crystal, space group, case, theory, remark, vF (Fermi-surface average) [×10⁵ m/s]
PdCd, P4/mmm, r2SCAN structure, r2SCAN + spin-orbit coupling, -, 12.3
HfCo2Si2, I4/mmm, r2SCAN structure, LAK, -, 5.40
HfGa intermetallic, "Pbcm, no. 57", "r2SCAN-relaxed structure, c < b < a", HSE06, -, 4.03
Pd5As, C2/m, "r2SCAN structure, axes a < b < c", r2SCAN + spin-orbit coupling, -, 3.89
Ba7Al13 intermetallic, "P-3m1, no. 164", r2SCAN-optimized geometry, PBEsol, -, 5.23
YAl2Si2, P-3m1, r2SCAN structure, PBEsol, -, 7.59
ZrPtSi, Pnma, "r2SCAN structure, axes b < a < c", r2SCAN + spin-orbit coupling, "its Fermi surface is small, so slight doping could change this greatly", 3.06
ScZn12 intermetallic, "I4/mmm, no. 139", r2SCAN-optimized geometry, HSE06, -, 11.7
BaGe3 (barium germanide), "P63/mmc, no. 194", r2SCAN-optimized geometry, r2SCAN, -, 11.6
BaNi2P4, I4/mmm, r2SCAN structure, r2SCAN + spin-orbit coupling, -, 5.15
Ba2Bi3 intermetallic, "Immm, no. 71", r2SCAN-optimized geometry with lattice parameters a < b < c, r2SCAN, "without dispersion, so weakly bound layers or chains may lie too far apart", 7.57
H-phase Ti2AlC, -, r2SCAN-optimized geometry, r2SCAN, -, 5.30